Simulation summary

compound  space group  system  functional  remark  result
LuTlPo2  R-3m  (11-20) surface, 13.2 Å film  DFT-PBEsol  -  surface energy per unit area 0.45 J/m2
Ba2 Bi1 N1 Sr1  No. 123  neutral lithium interstitial defect, 30-atom cell  r²SCAN+D3(BJ)-ATM  -  calculated energy separation between the highest filled and lowest empty states 0.000 eV
Ag1 Pt2 Sn4  No. 166  gallium-for-tin substitution (4-fold site), 1 in 16  SevenNet-l3i5 (machine-learned potential)  -  substitution energy E_sub -0.13 eV
CaRu2As2  I4/mmm  (100) surface, 4.2 Å film  MGGAC  -  work function Φ 4.34 eV
RbSbS2  P-1  As substituting for S (site 4 of 4), 1 in 16  DFT (r2SCAN)  doubtful: the result may have an error that comes from the set-up or the analysis  highest spin magnetic moment among all atomic sites 0.418 μ_B
K2MnH6  Fm-3m  -  PET-OMat-S (machine-learned potential)  -  heat of formation -0.13 eV per atom
Au1 Ca4 Zn1  No. 123  -  DFT (r2SCAN)  -  near-Fermi-level density of states (DOS, window half-width ≈ 0.2 eV) 0.754 states/eV per atom
At3 Cd1  No. 5  neutral astatine monovacancy (site 1 of 4), 32-atom cell  DFT (LDA)  -  net spin magnetization integrated over the cell 1 μ_B; highest spin magnetic moment among all atomic sites 0.254 μ_B